{"formula": "InPCl6", "sg": "P312", "xc": "vdW-DF-cx", "volume [Å³/atom]": 25}